formula; space group; theory; remark; result
Rb2TeBr4I2; I4/m; HSE06; -; "C13 5.59 GPa; C33 13.92 GPa; C44 3.83 GPa; Voigt-Reuss-Hill Poisson ratio ν_VRH 0.291; polycrystalline longitudinal sound velocity 1.747 km s⁻¹; polycrystalline shear wave velocity 0.949 km s⁻¹"
tetragonal Zn2Ti3Ge; #123; PBEsol; -; "C13 94.27 GPa; C33 193.1 GPa; C44 87.47 GPa; largest on-site spin moment 0.091 Bohr magnetons; intraband plasma frequency ωp (isotropic average) 4.241 eV; ωp (basal plane) 4.840 eV"
tetragonal Mn2CoFe3; #123; PBEsol; doubtful; "C13 140.0 GPa; C33 350.2 GPa; C44 186.9 GPa; largest on-site spin moment 1.604 Bohr magnetons; Voigt-Reuss-Hill Poisson ratio ν_VRH 0.219; polycrystalline longitudinal sound velocity 6.761 km s⁻¹"
rhombohedral V2CSn; #166; PBEsol; -; "C13 114.5 GPa; C33 262.0 GPa; C44 30.43 GPa; intraband plasma frequency ωp (isotropic average) 4.931 eV; ωp (basal plane) 5.213 eV; Drude plasma energy ħω_p along the c axis 4.315 eV"
tetragonal TlAgSiSe4; #82; PBEsol; -; "C13 24.51 GPa; C33 44.02 GPa; C44 20.99 GPa; Voigt-Reuss-Hill Poisson ratio ν_VRH 0.277; polycrystalline longitudinal sound velocity 3.030 km s⁻¹; polycrystalline shear wave velocity 1.684 km s⁻¹"
Sr2BaCd; P4mm; PBEsol; -; "C13 11.58 GPa; C33 21.32 GPa; C44 12.94 GPa; Voigt-Reuss-Hill Poisson ratio ν_VRH 0.232; polycrystalline longitudinal sound velocity 2.732 km s⁻¹; polycrystalline shear wave velocity 1.615 km s⁻¹"
Li2PbGeSe4; I-42m; PBEsol; -; "C13 30.06 GPa; C33 46.76 GPa; C44 18.36 GPa; Voigt-Reuss-Hill Poisson ratio ν_VRH 0.308; polycrystalline longitudinal sound velocity 3.398 km s⁻¹; polycrystalline shear wave velocity 1.789 km s⁻¹"
tetragonal NaN3 (sodium azide); #140; PBEsol; -; "C13 7.03 GPa; C33 54.14 GPa; C44 9.31 GPa; Voigt-Reuss-Hill Poisson ratio ν_VRH 0.282; polycrystalline longitudinal sound velocity 4.986 km s⁻¹; polycrystalline shear wave velocity 2.747 km s⁻¹"
tetragonal Ga2PdV; #123; PBEsol; -; "C13 150.9 GPa; C33 203.7 GPa; C44 82.45 GPa; intraband plasma frequency ωp (isotropic average) 4.279 eV; ωp (basal plane) 3.886 eV; Drude plasma energy ħω_p along the c axis 4.972 eV"
rhombohedral YIn2Sc2N5; #160; PBEsol; -; "C13 98.93 GPa; C33 349.7 GPa; C44 87.51 GPa; Voigt-Reuss-Hill Poisson ratio ν_VRH 0.261; polycrystalline longitudinal sound velocity 7.172 km s⁻¹; polycrystalline shear wave velocity 4.076 km s⁻¹"
tetragonal ZnCdMg2S4; #121; HSE06; -; "C13 53.76 GPa; C33 78.03 GPa; C44 33.07 GPa; Voigt-Reuss-Hill Poisson ratio ν_VRH 0.337; polycrystalline longitudinal sound velocity 5.358 km s⁻¹; polycrystalline shear wave velocity 2.656 km s⁻¹"
tetragonal Ca2RbCsAs2; #99; PBEsol; -; "C13 15.24 GPa; C33 35.46 GPa; C44 6.23 GPa; Voigt-Reuss-Hill Poisson ratio ν_VRH 0.288; polycrystalline longitudinal sound velocity 3.238 km s⁻¹; polycrystalline shear wave velocity 1.767 km s⁻¹"
hexagonal Ca3Na3AsSb2; #189; rVV10; -; "C13 18.09 GPa; C33 74.05 GPa; C44 24.98 GPa; Voigt-Reuss-Hill Poisson ratio ν_VRH 0.214; polycrystalline longitudinal sound velocity 4.464 km s⁻¹; polycrystalline shear wave velocity 2.693 km s⁻¹"
In2SrF4; I4/mmm; vdW-DF-cx; -; "C13 15.94 GPa; C33 34.65 GPa; C44 19.12 GPa; Voigt-Reuss-Hill Poisson ratio ν_VRH 0.239"
BaPbSe2; P63/mmc; LDA; -; "C13 38.06 GPa; C33 88.67 GPa; C44 36.62 GPa; Voigt-Reuss-Hill Poisson ratio ν_VRH 0.289; polycrystalline longitudinal sound velocity 3.513 km s⁻¹; polycrystalline shear wave velocity 1.912 km s⁻¹"
Mg2Zn2Se3Te; R3m; PBEsol; -; "C13 32.86 GPa; C33 88.34 GPa; C44 16.09 GPa; Voigt-Reuss-Hill Poisson ratio ν_VRH 0.332; polycrystalline longitudinal sound velocity 4.193 km s⁻¹; polycrystalline shear wave velocity 2.102 km s⁻¹"